* VNi4Ir in C2/m: r2SCAN normalized volume derivative of the magnetic moment, (V/M)(dM/dV) 10.4, bulk modulus B 244 GPa
* Cu4Au2Ga in Cmmm, No. 65: r2SCAN ε″ (interband, 3 eV) 9.3, ε″ (interband, 5 eV) 5.3
* Sc3Mg2Ru in P4/mmm, No. 123: r2SCAN ω_p 3.24 eV, rms electron group velocity at E_F 4.61 ×10⁵ m/s, λ × ρ_0 22.6 ×10⁻¹⁶ Ω m², lowest Drude plasma frequency 2.88 eV, maximum plasma energy ħω_p 3.41 eV, ρ × λ (best axis) 20.8 ×10⁻¹⁶ Ω m²
* CuMnCrS4 in Imma, No. 74: r2SCAN theoretical energy gap E_g in the insulating spin channel 0.33 eV
* RuSbP in P2_1/c, No. 14: r2SCAN real relative permittivity (n² − k²) at 633 nm 9.1, absorptive part ε_2 of the complex permittivity for 633 nm light 12
* MgVGe in P4/nmm, No. 129: r2SCAN E_f -0.32 eV per atom
* Cs2YGaI6 in Fm-3m, No. 225: r2SCAN r2SCAN band gap before spin-orbit correction 2.80 eV
* BiSeI in Pnma, No. 62: r²SCAN+rVV10 shifted to the HSE06 gap long-wavelength refractive index 3.13, high-frequency dielectric constant 9.78, real refractive index (589 nm) 3.71, Δn (long-wavelength limit) 0.333, optical birefringence at 589 nm 0.521, lowest photon energy with direct absorption coefficient α_dir ≥ 1 μm⁻¹ 2.23 eV
* Nb2WZn in P4/mmm, No. 123: r2SCAN E_f -0.04 eV per atom
* NbVPt6 in P4/mmm: r2SCAN volume magnetization μ_0M 0.20 T, spin polarisation P(E_F) 64 %
* Y6InSi2Se3 in C2/m, No. 12: r²SCAN+rVV10 reflectance (λ = 450 nm) 33 %, reflectance (λ = 550 nm) 37 %, reflectance (λ = 633 nm) 40 %, reflectance (λ = 650 nm) 40 %
* BaMg3Ag in P6_3/mmc, No. 194: r2SCAN real relative permittivity (n² − k²) at 633 nm -7.1, absorptive part ε_2 of the complex permittivity for 633 nm light 13
* Fe2NiRuP2 in Pmc2_1, No. 26: r2SCAN elastic stiffness constant C11 348 GPa, elastic stiffness constant C12 161 GPa, elastic stiffness constant C13 174 GPa, elastic stiffness constant C22 401 GPa, elastic stiffness constant C23 146 GPa, elastic stiffness constant C33 283 GPa
* CaAu4Al in Cmcm, No. 63: r2SCAN real relative permittivity (n² − k²) at 633 nm -20, absorptive part ε_2 of the complex permittivity for 633 nm light 14
* BiTiS3 in Pnma, No. 62: r²SCAN+rVV10 ρλ product along the least favorable axis 262 ×10⁻¹⁶ Ω m², charge-current spin polarization P_j 98 %
* Ni3O2(BO3) in P2/m, No. 10: r²SCAN+U average atomic basin volume of nickel from Bader analysis 8.2 Å3, average atomic basin volume of boron from Bader analysis 1.5 Å3, average atomic basin volume of oxygen from Bader analysis 11.2 Å3
* PrYCu2O2S2 in P4mm: r2SCAN volume 15.9 Å^3/atom
* La3Y2Ir2 in C2/m, No. 12: r2SCAN E_f -0.58 eV per atom
* Ni3O4 in Fd-3m, No. 227: HSE06 size of the largest magnetic moment inside any nickel atomic sphere 1.94 μ_B, size of the largest magnetic moment inside any oxygen atomic sphere 0.20 μ_B
* HfNb2Si2 in P4/mbm: r2SCAN K_0 188 GPa
* Na3ReCl7 in Cm, No. 8: r²SCAN+rVV10 distance to the convex hull 79 meV/atom, cohesive energy per atom 3.41 eV per atom, D_calc 2.77 g/cm³, DFT+SOC formation energy -1.532 eV per atom
* CaZrAs2 in R-3m: r2SCAN CIELAB lightness 69, CIELAB red-green coordinate a* 8, color parameter b* 16, chroma (C*_ab) 18
* ZnSiAs2 in R3m: r2SCAN ρλ product along the least favorable axis 226 ×10⁻¹⁶ Ω m²
* Ca2NbO3N in Cmc2_1, No. 36: HSE06 theoretical band gap E_g 4.37 eV
* VMo2Si6 in C222, No. 21: r2SCAN volume 13.1 Å^3/atom
* NiTeI2 in P2_1/m, No. 11: HSE06 theoretical min. direct gap 0.84 eV, theoretical electronic band gap E_g with SOC included 0.72 eV
* C13H17N3OS in P-1, No. 2: r²SCAN+rVV10 average atomic basin volume of carbon from Bader analysis 9.0 Å3, average atomic basin volume of hydrogen from Bader analysis 6.6 Å3, average atomic basin volume of oxygen from Bader analysis 13.7 Å3, average atomic basin volume of nitrogen from Bader analysis 12.4 Å3, average atomic basin volume of sulfur from Bader analysis 25.9 Å3
* Mn3ClF5 in Cmmm: r²SCAN+U shifted to the HSE06 gap lowest photon energy with direct absorption coefficient α_dir ≥ 1 μm⁻¹ 5.70 eV, theoretical absorption onset relative to the band gap 1.29 eV, lowest photon energy with direct absorption coefficient α_dir ≥ 10 μm⁻¹ 6.32 eV, optical absorption coefficient for vertical transitions at a wavelength of 589 nm 0.00 per μm, ideal solar cell efficiency for a 0.5 μm thick absorber with direct absorption only 0.0 %
* Ba3TaO6 in C2/m: r2SCAN volume magnetization μ_0M 0.067 T, spin polarisation P(E_F) -100 %
* CaAsO3 in P-1, No. 2: r2SCAN volume 14.5 Å^3/atom
* Sc2MgIn3 in Cmmm, No. 65: r2SCAN CIELAB lightness 80, CIELAB red-green coordinate a* -2, color parameter b* 2, chroma (C*_ab) 3
* HfZrSn in P4/nmm, No. 129: r2SCAN volume 22.7 Å^3/atom